{"compound": "amorphous 70.1HfO2-16.2Ta2O5-13.6La2O3 (mol%)", "method": "r2SCAN+rVV10", "remark": "a learned potential made the glass", "mean Born charge (Hf) [e]": 5.02, "mean Born charge (La) [e]": 4.35, "mean Born charge (O) [e]": -2.50, "mean Born charge (Ta) [e]": 5.65}
{"compound": "amorphous 50SnO2-33.7GeO2-16.3In2O3 (mol%)", "method": "r2SCAN+rVV10", "remark": "a learned potential made the glass; this method failed its lab check; its conductivities tend to be low", "Allen-Feldman thermal conductivity at 300 K [W/(m K)]": 0.742, "thermal diffusivity at 300 K [mm²/s]": 0.306}